Computed values

Calculations on V_In near the interface of Al2O3 with cation-terminated In0.5Ga0.5As(001) (3.3 Å into the In0.5Ga0.5As from interface 2, the lower cation-terminated (001) face of In0.5Ga0.5As against Al2O3, at a site bonded to 4 As) with HSE06 hybrid DFT (remark: one site in one model; one charge is only metastable; the defect moves or rebonds away from this site; includes a wider rearrangement of the stack; this method missed its lab check) yield a +1/0 CTL relative to the In0.5Ga0.5As VBM of 0.54 eV, a trap level (+1/0) below EC of In0.5Ga0.5As of -0.02 eV, an ε(+1/0) − E_VBM, a-Al2O3 of 2.45 eV and a trap depth below the conduction band of amorphous Al2O3, +1/0 transition of 2.99 eV.

With HISS, we obtain for an In vacancy near the interface of pseudomorphic In0.5Ga0.5As on InP(001) (3.7 Å into the InP from interface 1, at a site bonded to 4 P) (remark: one site in one model; one charge is only metastable; the defect moves or rebonds away from this site; not converged with the cell's size; the same calculation in HSE06 missed its lab check) a 0/-1 CTL relative to the In0.5Ga0.5As VBM of 0.93 eV.